Calculated properties

According to GGA-PBEsol, Cs2PoBrCl5 [I4mm] (+3% biaxial strain in the (100) plane, other dimensions held) has an energy relative to the unstrained structure of 4.035 meV atom⁻¹ and a mean biaxial stress (tension positive) of 0.584 GPa.

According to PET-MAD-S 1.6 (machine-learned potential), hexagonal Y2O3 [P-3m1] (+0.75% uniaxial strain along [1-100]) has an energy relative to the unstrained structure of 0.164 meV atom⁻¹ and an applied uniaxial stress (σ > 0 for tension) of 0.488 GPa.

At the r2SCAN+D3(BJ) level, Al4P2AsSb [R3m] (+1.5% biaxial strain in the (0001) plane) shows an energy relative to the unstrained structure of 5.338 meV atom⁻¹ and a mean biaxial stress (tension positive) of 2.454 GPa.

At the SCAN level, InScY2N4 [P4mm] (+2% biaxial strain in the (001) plane) shows an energy relative to the unstrained structure of 10.36 meV atom⁻¹ and a mean biaxial stress (tension positive) of 5.801 GPa.

At the rev-vdW-DF2 level, berndtite (SnS2) [P-3m1] (+0.8% uniaxial strain along [11-20]) shows an energy relative to the unstrained structure of 0.457 meV atom⁻¹ and an applied uniaxial stress (σ > 0 for tension) of 0.844 GPa.

According to r²SCAN, chalcostibite CuSbS2 (+0.5% uniaxial strain along [001]) has an energy relative to the unstrained structure of 0.082 meV atom⁻¹ and an applied uniaxial stress (σ > 0 for tension) of 0.248 GPa.

At the r2SCAN+D3(BJ) level, Mo2SSe2Te [Pm] (-2% biaxial strain in the (001) plane) shows an energy relative to the unstrained structure of 11.65 meV atom⁻¹ and a mean biaxial stress (tension positive) of -4.545 GPa.

According to LDA, ZnSe (-2% biaxial strain in the (110) plane) has an energy relative to the unstrained structure of 7.731 meV atom⁻¹ and a mean biaxial stress (tension positive) of -2.702 GPa.